When alpha-MnS is calculated with r2SCAN meta-GGA, the electron DOS mass is 4.13 m_e, the electron effective mass in the lightest direction is 1.53 m_e, the heaviest principal electron mass is 1.53 m_e, the splitting between the lowest and next conduction bands at the conduction band minimum is 0.86 eV, the hole DOS mass is 0.89 m_e and the hole effective mass in the lightest direction is 0.44 m_e.
When Th2RuPdBi2 (space group P-4m2) is calculated with r²SCAN+rVV10, the electron DOS mass is 0.12 m_e, the electron effective mass in the lightest direction is 0.13 m_e, the heaviest principal electron mass is 0.17 m_e, the splitting between the lowest and next conduction bands at the conduction band minimum is 0.40 eV, the hole DOS mass is 0.99 m_e and the hole effective mass in the lightest direction is 0.50 m_e.
We ran r²SCAN+rVV10 on In2HgSe4 (space group Pc, monoclinic) and found that its electron DOS mass is 0.12 m_e, its electron effective mass in the lightest direction is 0.11 m_e, its heaviest principal electron mass is 0.14 m_e, its splitting between the lowest and next conduction bands at the conduction band minimum is 0.92 eV, its hole DOS mass is 1.42 m_e and its hole effective mass in the lightest direction is 1.10 m_e.
When Li3GeSb3Te7 (space group R3) is calculated with r²SCAN+rVV10, the electron DOS mass is 1.53 m_e, the electron effective mass in the lightest direction is 0.13 m_e, the heaviest principal electron mass is 0.24 m_e, the splitting between the lowest and next conduction bands at the conduction band minimum is 0.38 eV, the hole DOS mass is 0.96 m_e and the hole effective mass in the lightest direction is 0.25 m_e.
When Cr2Se2IBr (space group Ama2) is calculated with r²SCAN+rVV10, the electron DOS mass is 0.29 m_e, the electron effective mass in the lightest direction is 0.04 m_e, the heaviest principal electron mass is 2.58 m_e, the splitting between the lowest and next conduction bands at the conduction band minimum is 0.25 eV, the hole DOS mass is 1.75 m_e and the hole effective mass in the lightest direction is 0.10 m_e.
When Lu2CaH4O2 (space group Imm2, orthorhombic) is calculated with r2SCAN meta-GGA, the electron DOS mass is 2.94 m_e, the electron effective mass in the lightest direction is 0.63 m_e, the heaviest principal electron mass is 4.51 m_e, the splitting between the lowest and next conduction bands at the conduction band minimum is 2.16 eV, the hole DOS mass is 0.74 m_e and the hole effective mass in the lightest direction is 0.63 m_e.
When Ga3Cu3Se4Br4 (space group I222, orthorhombic) is calculated with r²SCAN+D4, the electron DOS mass is 0.22 m_e, the minimum energy separation to the next conduction band for states near the CBM is 1.21 eV, the electron effective mass in the lightest direction is 0.21 m_e, the heaviest principal electron mass is 0.27 m_e, the splitting between the lowest and next conduction bands at the conduction band minimum is 1.31 eV and the hole DOS mass is 2.33 m_e.
When CrAuS2 (space group R-3m, rhombohedral) is calculated with r²SCAN+rVV10, the electron DOS mass is 2.08 m_e, the electron effective mass in the lightest direction is 0.53 m_e, the heaviest principal electron mass is 0.72 m_e, the splitting between the lowest and next conduction bands at the conduction band minimum is 0.80 eV, the hole DOS mass is 1.10 m_e and the hole effective mass in the lightest direction is 0.48 m_e.
We ran r2SCAN meta-GGA on AgCa3Li2Sb3 (space group Amm2, orthorhombic) and found that its electron DOS mass is 0.58 m_e, its electron effective mass in the lightest direction is 0.16 m_e, its heaviest principal electron mass is 1.67 m_e, its splitting between the lowest and next conduction bands at the conduction band minimum is 0.87 eV, its hole DOS mass is 0.33 m_e and its hole effective mass in the lightest direction is 0.14 m_e.
We ran r2SCAN meta-GGA on BaMn2Bi2 (space group P-3m1) and found that its electron DOS mass is 1.82 m_e, its electron effective mass in the lightest direction is 0.53 m_e, its heaviest principal electron mass is 1.35 m_e, its splitting between the lowest and next conduction bands at the conduction band minimum is 0.96 eV, its hole DOS mass is 0.81 m_e and its hole effective mass in the lightest direction is 0.30 m_e.
We ran r2SCAN meta-GGA on MgMoTe2Cl2 (space group P3m1) and found that its electron DOS mass is 2.33 m_e, its electron effective mass in the lightest direction is 0.60 m_e, its splitting between the lowest and next conduction bands at the conduction band minimum is 0.92 eV, its hole DOS mass is 2.57 m_e, its hole effective mass in the lightest direction is 0.75 m_e and its splitting between the top two valence bands at the VBM is 1.86 eV.
When HfCuNaSe2S (space group Cmcm, orthorhombic) is calculated with r2SCAN meta-GGA, the electron DOS mass is 0.84 m_e, the electron effective mass in the lightest direction is 0.21 m_e, the heaviest principal electron mass is 2.13 m_e, the splitting between the lowest and next conduction bands at the conduction band minimum is 0.22 eV, the hole DOS mass is 0.93 m_e and the hole effective mass in the lightest direction is 0.23 m_e.
We ran r²SCAN+rVV10 on 3R-ZrCl2 (space group R3m, rhombohedral) and found that its electron DOS mass is 2.74 m_e, its electron effective mass in the lightest direction is 0.83 m_e, its heaviest principal electron mass is 0.93 m_e, its splitting between the lowest and next conduction bands at the conduction band minimum is 1.05 eV, its hole DOS mass is 3.32 m_e and its hole effective mass in the lightest direction is 0.47 m_e.
When alpha-SnS (space group Pnma, orthorhombic) is calculated with r²SCAN+rVV10, the electron DOS mass is 0.46 m_e, the electron effective mass in the lightest direction is 0.18 m_e, the heaviest principal electron mass is 0.55 m_e, the splitting between the lowest and next conduction bands at the conduction band minimum is 0.96 eV, the hole DOS mass is 1.13 m_e and the hole effective mass in the lightest direction is 0.32 m_e. When it is measured, the electron mass is 0.45 m_e (density-of-states, approximate) and the hole mass is 0.95 m_e (orthorhombic, density-of-states).
When BaThBr6 (space group Pmma) is calculated with r²SCAN+rVV10, the electron DOS mass is 8.08 m_e, the electron effective mass in the lightest direction is 11.49 m_e, the heaviest principal electron mass is 17.52 m_e, the splitting between the lowest and next conduction bands at the conduction band minimum is 0.12 eV, the hole DOS mass is 4.21 m_e and the hole effective mass in the lightest direction is 2.19 m_e.
We ran r²SCAN+rVV10 on anti-Ruddlesden-Popper Ba4Sb2O (space group I4/mmm, tetragonal) and found that its electron DOS mass is 0.29 m_e, its electron effective mass in the lightest direction is 0.19 m_e, its heaviest principal electron mass is 0.84 m_e, its splitting between the lowest and next conduction bands at the conduction band minimum is 0.54 eV, its hole DOS mass is 1.03 m_e and its hole effective mass in the lightest direction is 0.26 m_e.
When AlSiCN (space group P3m1, trigonal) is calculated with r²SCAN+D4, the electron DOS mass is 1.02 m_e, the minimum energy separation to the next conduction band for states near the CBM is 0.83 eV, the electron effective mass in the lightest direction is 0.42 m_e, the heaviest principal electron mass is 0.48 m_e, the splitting between the lowest and next conduction bands at the conduction band minimum is 4.77 eV and the hole DOS mass is 2.23 m_e.
We ran r²SCAN+U+rVV10 on MnCs2Br6 (space group Fm-3m, cubic) and found that its electron DOS mass is 4.82 m_e, its minimum energy separation to the next conduction band for states near the CBM is 0.23 eV, its electron effective mass in the lightest direction is 1.72 m_e, its heaviest principal electron mass is 1.72 m_e, its splitting between the lowest and next conduction bands at the conduction band minimum is 0.46 eV and its hole DOS mass is 6.10 m_e.
When ZnCuGeSi2As5 (space group P1, triclinic) is calculated with a calculation of effective masses (r²SCAN on HSE06's structure, without spin-orbit coupling), the electron DOS mass is 0.49 m_e, the heaviest principal electron mass is 1.15 m_e, the splitting between the lowest and next conduction bands at the conduction band minimum is 1.25 eV, the hole DOS mass is 0.45 m_e, the hole effective mass in the heaviest direction is 1.82 m_e and the splitting between the top two valence bands at the VBM is 0.20 eV.
When BPS4 (space group I222, orthorhombic) is calculated with r2SCAN meta-GGA, the electron DOS mass is 1.81 m_e, the electron effective mass in the lightest direction is 1.16 m_e, the heaviest principal electron mass is 1.21 m_e, the splitting between the lowest and next conduction bands at the conduction band minimum is 1.04 eV, the hole DOS mass is 4.08 m_e and the hole effective mass in the lightest direction is 0.89 m_e.
We ran r²SCAN+rVV10 on HgCuSeI (space group Pna2_1, orthorhombic) and found that its electron DOS mass is 0.22 m_e, its electron effective mass in the lightest direction is 0.18 m_e, its heaviest principal electron mass is 0.27 m_e, its splitting between the lowest and next conduction bands at the conduction band minimum is 0.94 eV, its hole DOS mass is 1.51 m_e and its hole effective mass in the lightest direction is 0.60 m_e.
When MnCl3 (space group R3, rhombohedral) is calculated with r²SCAN+rVV10, the electron DOS mass is 20.52 m_e, the electron effective mass in the lightest direction is 16.21 m_e, the heaviest principal electron mass is 27.46 m_e, the splitting between the lowest and next conduction bands at the conduction band minimum is 0.08 eV, the hole DOS mass is 26.83 m_e and the hole effective mass in the lightest direction is 15.27 m_e.
We ran r²SCAN+rVV10 on CdSiAs2 (space group Pna21) and found that its electron DOS mass is 0.09 m_e, its electron effective mass in the lightest direction is 0.09 m_e, its heaviest principal electron mass is 0.11 m_e, its splitting between the lowest and next conduction bands at the conduction band minimum is 0.29 eV, its hole DOS mass is 0.56 m_e and its hole effective mass in the lightest direction is 0.16 m_e.
When CuBiCs2Br6 (space group Fm-3m, cubic) is calculated with r²SCAN+rVV10, the electron DOS mass is 0.75 m_e, the electron effective mass in the lightest direction is 0.29 m_e, the heaviest principal electron mass is 0.29 m_e, the splitting between the lowest and next conduction bands at the conduction band minimum is 2.39 eV, the hole DOS mass is 1.35 m_e and the hole effective mass in the lightest direction is 0.48 m_e.